Computed values

lone Ti adatom on the bare (010) face of NiSi (space group No. 62 in the Pnma setting, b shortest) / r2SCAN+rVV10 (remark: this method missed its lab check on barriers; the adatom is metastable, as it's lower once it enters or rearranges the surface; it may sink or react before it hops; a lower route may have been missed; probably depends on the cell's size; the thin slab distorts; the surface is metastable, as it has a lower form) / lowest hopping diffusion barrier 1.405 eV
hydroxylated (0001) surface of α-Al2O3 with a bridging OH density of 15.3 nm⁻², reaction O-H* + VCl4 → O-VCl3* + HCl (first ligand exchange), 1.37 nm² simulation cell / r2SCAN+rVV10 (remark: not checked against measurements; other bonds change too) / adsorption energy before reaction (negative if bound) -1.78 eV / ΔE_rxn from the separated reactants to the separated products -0.84 eV / reaction energy to the adsorbed product state, referenced to the separated reactants, before desorption -1.34 eV / E_des (product) 0.50 eV
pristine Rh(111), surface Rh atom (bonded to 9 Rh, and to I and Ti of the adsorbate; 0.1 Å above the adsorbate-free surface's top heavy atom; one of 4 alike) beside intact adsorbed TiI4, coverage = 1.01/nm2 / RPBE ΔSCF on r2SCAN+rVV10 geometries (remark: its lab check passed, but had no case like this; partly dissociated, with a bond stretched by over 18%; at best metastable, as a reacted form is lower) / Rh 3d5/2 core-level binding energy relative to E_F (calibrated against one experimental peak) 306.89 eV / Rh 3d5/2 CLS relative to the substrate component -0.33 eV
interstitial hydrogen in amorphous InGaZnO4 quenched at 270 K/ps, sample mean / HISS + transition-state theory with r2SCAN prefactors (remark: a learned potential made the glass; the activation energy is too high, to judge by measurements) / log10 D (cm²/s) at 100 °C, q = +1 -19.6
the reaction Al(C2H5)2(Cp)* → Al(C2H5)(Cp)* + C2H5* on Al/Co-terminated CoAl(110) / optB88-vdW//rev-vdW-DF2 (remark: the same calculation in rev-vdW-DF2 missed its lab check; an adsorbate's ring lies on the surface, and has nearly left its metal; the program warned about an electronic state; the top lies below the separated reactants or products) / E_a from the adsorbed reactant -0.01 eV
amorphous In-Ga oxide (In:Ga = 1:2), O atom (bonded to 1 In and 3 Ga; 3.11 Å from the defect) at an O vacancy holding two H (charge +2; as one H on metal and a hydroxyl; the missing O was bonded to 3 Ga; nearest metals Ga at 1.8 Å, Ga at 2.3 Å, Ga at 2.7 Å, Ga at 3.0 Å and Ga at 3.0 Å) / LAK on r2SCAN geometries (remark: such values missed their lab check; a learned potential made the glass; the sign means little, as η is near 1) / ¹⁷O C_Q -3.03 MHz
ZrN [Fm-3m], substitutional bismuth impurity at the zirconium site (Bi_{Zr}), chemical potentials bounded by the elemental phases or spontaneous vacancy formation, competing compounds not considered / PBEsol on r2SCAN geometries (remark: not checked against measurements) / defect formation energy of dissolved Bi, Zr-rich chemical potentials, bulk Bi reference 6.92 eV / defect formation energy of dissolved Bi, N-rich chemical potentials, bulk Bi reference 3.95 eV
NiAl [Pm-3m], randomly distributed C interstitials, concentration of 11.8 per 100 lattice sites, initially placed at the site identified by a DFT search / LDA on PBEsol geometries (remark: the interstitials may not be on their most stable site; many interstitials left their starting site; many defects may have changed form on relaxing; a cell changed shape, which a film might not allow; not fully relaxed) / energy shift per interstitial if initialised instead on the learned-potential site 0.03 eV
bixbyite In2O3 [Ia-3], Mo on In's site next to interstitial F, charge +1, spin 1/2, on the In site with 6 O at a mean 2.19 Å, about C1 symmetry, nucleus: In with 6 O at 2.12 to 2.25 Å, 3.37 Å from the atom with the most spin / PBEsol on HSE06 geometries (remark: the isotropic part lacks core polarization) / A_iso(¹¹⁵In) 133 MHz / b(¹¹⁵In) (A∥ = a + 2b) 2.41 MHz
wurtzite AlN [P63mc], pair made of a vacancy on the nitrogen sublattice and a substitutional germanium impurity at the aluminum site (V_{N}–Ge_{Al}), net spin moment: 0 μB for charge 0, 1 μB for charge -1, metastable defect configuration for charge 0 / HISS (remark: one charge is never the lowest (negative U); such values missed their lab check) / free-to-bound emission linewidth at 0 K (hole capture in charge state -1) 0.55 eV
TaN [P-62m], substitutional nickel impurity at the nitrogen site (Ni_{N}) / r2SCAN / QTAIM atomic charge q(Ni) -1.16 e / Ni site moment, m(Ni) 0 Bohr magnetons / relaxation volume 10.1 Å3 / nearest Ni–Ta separation 2.17 Å
amorphous InGaZnO_x (In/Ga/Zn molar ratio 3/1/2), Ga atom (bonded to 5 O; 3.90 Å from the defect) at an O vacancy with one H 3.3 Å away (charge -1; as H on metal; the missing O was bonded to 3 In and 1 Zn; the metals nearest to the vacant site are In at 1.7 Å, In at 2.1 Å, In at 2.5 Å, In at 2.7 Å and Zn at 3.7 Å) / r2SCAN (remark: not checked against measurements; a learned potential made the glass; it may ionize in a larger cell; metals trap two of the electrons, and in HSE06 such forms are almost never as stable as charge +1; without the cell's charged background, about 0.2 eV higher per unit of positive charge; with the core hole its sign may differ) / initial-state contribution to the Ga 1s binding energy shift from the average over Ga atoms in the defect-free film 0.07 eV / defect-induced initial-state shift in the Ga 1s binding energy of the same atom 0.01 eV
indium zinc oxide (amorphous, 5 In per 1 Zn), O atom (neighbours In at 2.07 Å (which has 5 O), In at 2.10 Å (6 O), In at 2.17 Å (6 O), In at 2.38 Å (6 O)), melt-quench model no. 4, without defects, 1 eV smearing, energy calibration from the experimental ZnO peak position / r2SCAN with a full core hole (remark: such values missed their lab check; a learned potential made the glass) / O K-edge absorption threshold (taken at a cross-section of 0.25 Mb) 531.59 eV / E_centroid (O K-edge XAS, 528–548 eV) 538.47 eV / photon energy of the 1st of 3 absorption maxima at the oxygen K edge 533.2 eV / energy position of oxygen K-edge XANES peak 2 of 3 535.8 eV / energy position of peak 3 of 3 in the O K-edge absorption spectrum 539.4 eV
orthorhombic (Pca2_1) ZrO2(001) ferroelectric capacitor with Ti-terminated TiN(111) electrodes at zero bias, 8 cation planes thick, rock-salt TiN strained to fit the film, abrupt single-domain model, polarization counted from cubic fluorite, with 1/2 O removed and 1/2 F added for each outermost cation at its top interface / LDA on r2SCAN+rVV10 geometries (remark: not checked against measurements; a band edge is near the Fermi level in r2SCAN+rVV10, so carriers may spill into the film; electrons in the film probably pin an interface's barrier) / ferroelectric modulation of the two-interface mean electron barrier (P↑ minus P↓) 0.21 eV
amorphous InGaZnO_x (In/Ga/Zn molar ratio 4/1/1), O atom (neighbours Ga at 1.88 Å (which has 4 O), Zn at 1.93 Å (4 O), Zn at 2.00 Å (4 O), In at 2.39 Å (6 O)), pristine structure from quench run 7 / HSE06 ΔSCF on r2SCAN geometries (remark: not checked against measurements; a learned potential made the glass) / O 1s binding energy relative to the average for oxygen in the defect-free film 0.10 eV
rutile TiO2 [P42/mnm], substitutional technetium impurity at the titanium site (Tc_{Ti}), charge -2, spin 3/2, about Cs symmetry, nucleus: Tc with 6 O at 1.97 to 2.06 Å, part of the defect and with the most spin / HSE06 (remark: transition-metal guests' couplings missed their lab check; this charge is never the stable one; the orbital term is left out, and may be large) / isotropic ⁹⁹Tc hyperfine coupling a -244 MHz / ⁹⁹Tc dipolar hyperfine constant b (A∥ = a + 2b) 40.6 MHz